crystal  space group  system  functional  remark  result  experiment
WGe2  I4/mmm  (110)-oriented surface, 9.4 Å film  DFT (PBEsol)  -  E_vac − E_F 4.47 eV  -
pyrite PdSe2  -  (001)-oriented surface, 6.3 Å film  DFT (PBEsol)  -  mean nearest-neighbour (NN) spacing 2.463 Å; z_max − z_min of the slab's atomic positions 4.631 Å; shortest interatomic distance 2.438 Å  -
TaWMo2  Fm-3m  neutral Mo vacancy, 32-atom cell, from the pure elements  DFT (PBE)  doubtful: it includes the strain energy of another functional's geometry  energy of formation 3.35 eV  -
trigonal Se  P3221  neutral interstitial F atom, 27-atom cell  PBE+rVV10L  -  calculated largest energy gap near the Fermi level 0.359 eV; calculated ε(lowest unoccupied) − ε(highest occupied) 0.000 eV  undoped Se (grey (trigonal), P3121): band gap 1.8 eV
Sc5InN6  C2/m  (100)-oriented surface, 9.5 Å film  DFT (PBEsol)  -  IP 3.55 eV  -
PtPdSi  I-4m2  neutral Pd vacancy, 24-atom cell, from the pure elements  DFT (r2SCAN)  -  energy of formation 1.57 eV  -
Hf3ZrN4  Pm-3m  -  DFT (PBE)  -  lattice parameter a 4.558 Å  -
W2MoSi6  Fmmm  (110)-oriented surface, 7.8 Å film  DFT (PBEsol)  -  E_vac − E_F 4.88 eV  -
GeSiC2  P-4m2  neutral C vacancy, 32-atom cell  PBE+D3(BJ)  doubtful: the moment doesn't fit the electron count, so bands are partly filled on this k-mesh  total spin moment per cell 0.929 μ_B; largest single-site spin moment (m_max) 0.108 μ_B  -
Mg3Cd5Se2Te6  R3m  neutral Mg-on-Cd antisite defect (site 2 of 5), 48-atom cell  HSE06@PBE  -  calculated largest energy gap near the Fermi level 1.487 eV; calculated ε(lowest unoccupied) − ε(highest occupied) 1.487 eV  -
Mg2Sn5GeO8  Pm  -  DFT (PBEsol)  -  CBM effective mass 0.36 m_0  -
cubic BP  -  (110)-oriented surface, 9.6 Å film  DFT (PBEsol)  -  mean nearest-neighbour (NN) spacing 1.925 Å; z_max − z_min of the slab's atomic positions 8.274 Å; shortest interatomic distance 1.889 Å  -